Computed values

rev-vdW-DF2 gives an ordered monolayer of the phosphonic acid C11H26NO3P (R-PO(OH)2 → RPO3H* + ½ H2, R = 11-aminoundecyl) on clean silver (111) surface (packing density 3.97 molecules/nm², 2 per supercell) (remark: this kind of calculation missed its lab check) a film thickness from the topmost atom of the uncoated substrate to the topmost atom of the monolayer, ignoring hydrogen of 13.7 Å.

rev-vdW-DF2 predicts that an ordered monolayer of the alkyne C20H38 (R-C≡CH → RCC* + ½ H2, R = octadecyl) on clean nickel (111) surface (packing density 4.81 molecules/nm², 1 per supercell) (remark: this kind of calculation missed its lab check) has a film thickness from the topmost atom of the uncoated substrate to the topmost atom of the monolayer, ignoring hydrogen of 20.7 Å.

rev-vdW-DF2 gives an ordered monolayer of the thiol C2H6S (R-SH → RS* + ½ H2, R = ethyl) on unfunctionalized RuAl(110) (packing density 3.99 molecules/nm², 1 per supercell) (remark: this kind of calculation missed its lab check; r2SCAN+rVV10's magnetism here may be an artefact) a film thickness from the topmost atom of the uncoated substrate to the topmost atom of the monolayer, ignoring hydrogen of 3.9 Å.

rev-vdW-DF2 gives an ordered monolayer of the thiol C6H5F9S (R-SH → RS* + ½ H2, R = 1H,1H,2H,2H-perfluorohexyl) on unfunctionalized NiAl(110) (packing density 2.89 molecules/nm², 1 per supercell) (remark: this kind of calculation missed its lab check) a film thickness from the topmost atom of the uncoated substrate to the topmost atom of the monolayer, ignoring hydrogen of 7.7 Å.

rev-vdW-DF2 gives an ordered monolayer of the thiol C8H18S (R-SH → RS* + ½ H2, R = octyl) on unfunctionalized TiC(100) (packing density 4.29 molecules/nm², 2 per supercell) (remark: this kind of calculation missed its lab check) a film thickness from the topmost atom of the uncoated substrate to the topmost atom of the monolayer, ignoring hydrogen of 9.1 Å.

rev-vdW-DF2 gives an ordered monolayer of the phosphonic acid C8H19O3P (R-PO(OH)2 → RPO3H* + ½ H2, R = octyl) on clean titanium (0001) surface (packing density 3.85 molecules/nm², 2 per supercell) (remark: this kind of calculation missed its lab check; r2SCAN+rVV10's magnetism here may be an artefact; a packing with broken molecules is lower, so the layer may not last; without spin, though the layer may be magnetic) a film thickness from the topmost atom of the uncoated substrate to the topmost atom of the monolayer, ignoring hydrogen of 10.3 Å.

rev-vdW-DF2 predicts that an ordered monolayer of the carboxylic acid C7H6O2 (R-COOH → RCOO* + ½ H2, R = phenyl) on clean iridium (111) surface (packing density 4.49 molecules/nm², 2 per supercell) (remark: this kind of calculation missed its lab check) has a film thickness from the topmost atom of the uncoated substrate to the topmost atom of the monolayer, ignoring hydrogen of 6.9 Å.

rev-vdW-DF2 gives an ordered monolayer of the amine C10H6F17N (R-NH2 → RNH2*, R = 1H,1H,2H,2H-perfluorodecyl) on clean rhodium (111) surface (packing density 2.68 molecules/nm², 1 per supercell) (remark: this kind of calculation missed its lab check) a film thickness from the topmost atom of the uncoated substrate to the topmost atom of the monolayer, ignoring hydrogen of 11.5 Å.